First-principles data

* Nb3Al (space group Pm-3n), free-standing 0.63 nm diameter [111] nanowire, 16 atoms per repeat, as Al4Nb12, 300 K, current along the wire: DFT-r2SCAN (remark: not checked against measurements; partly reconstructed from the ideal cut; magnetic here, unlike the bulk, perhaps spuriously; functionals differ widely on its moments; its moments gain little, and may vanish with more k-points; gapped, so only thermal carriers conduct and the value is very unsure) G_ball 0.288 G₀, ballistic conductance per unit cross-sectional area 0.0713 ×10¹⁵ S/m², ballistic G/A as a fraction of the bulk value 0.0697, σ/σ_bulk in the constant relaxation time approximation with τ = τ_bulk 0.0329, fraction of the ballistic conductance carried by the more conductive spin channel 54 %
* hexagonal Ti (titanium) (space group P63/mmc), unsupported nanowire of diameter 0.42 nm with its axis along [10-10], made, 4 atoms per repeat, 300 K, current along the wire: DFT-r2SCAN (remark: not checked against measurements; magnetic here, unlike the bulk, perhaps spuriously; a lower magnetic state may have been missed) G_ball 3.01 G₀, ballistic conductance per unit cross-sectional area 1.71 ×10¹⁵ S/m², ballistic G/A as a fraction of the bulk value 2.88, σ/σ_bulk in the constant relaxation time approximation with τ = τ_bulk 3.71, majority-spin ballistic conductance fraction G_maj/(G_maj + G_min) 66 %